Calculated properties

Within RPBE on r2SCAN+rVV10 geometries, a shorted capacitor of polar (Pca21) Hf0.5Zr0.5O2 (111) between Pt(111) electrodes (6 cation planes thick, ordered alloy, fcc Pt strained to fit the film, abrupt single-domain model, polarization counted from cubic fluorite, with Si in place of all the outermost cations at its top interface, polarized toward the top interface) (remark: the same calculation in HSE06 missed its lab check; an electrode reconstructed; rough, as the potential in the film isn't linear) is found to have an electron barrier (interface that the polarization points away from) of 1.99 eV, an electron barrier (interface that the polarization points toward) of 1.61 eV, a hole barrier (interface that the polarization points away from) of 2.09 eV and a hole barrier (interface that the polarization points toward) of 2.47 eV. A Zn atom (neighbours O at 1.89, 1.95 and 2.23 Å; nearest metal Zn at 2.74 Å; 4.93 Å from the defect) at an O vacancy holding one H (charge 0; as H on metal; the missing O was bonded to 1 In and 3 Zn; nearest metals Zn at 1.8 Å, Zn at 1.9 Å, In at 2.1 Å, Zn at 2.3 Å and Zn at 3.4 Å) in a-InGaZnO<sub>4</sub> (low density, 4.75 g/cc) was studied in r²SCAN (remark: a learned potential made the glass; this form is never the stable one in HSE06), where its net s spin on the atom (in its PAW sphere) equals 0.038 electrons, its net p spin on the atom (in its PAW sphere) equals 0.039 electrons and its net d spin on the atom (in its PAW sphere) equals 0.019 electrons. Within RPBE//rev-vdW-DF2, the reaction N2O* → NO* + N* on Ir(111) precovered with 1.9 (MeCp) per nm² (1.61 nm² cell) (remark: the barrier may be too high, as the path starts above the reactants' lowest state; the clean surface's cell may differ in width) is found to have an energy of the transition state less that on the clean surface, both relative to the gas of -0.02 eV. Within rev-vdW-DF2, an ordered monolayer of the phosphonic acid C18H39O3P (R-PO(OH)2 → RPO3* + H2, R = octadecyl) on (111) face of bare nickel (3.85 molecules per square nanometre, with 1 in the computational cell) (remark: this kind of calculation missed its lab check; such changes were mostly too negative) is found to have a change in work function on coating of -0.72 eV.